First-principles data

mBJ gives In7AlAs8 (space group I-4m2) a calculated widest gap near the Fermi level of 0.772 eV and a calculated gap between filled and empty levels of 0.772 eV.

HISS+SOC gives LN-type TiZnO3 a calculated widest gap near the Fermi level of 5.372 eV and a calculated gap between filled and empty levels of 5.372 eV. Experiment gives TiZnO3 (R-3) a band gap of 3.1 eV.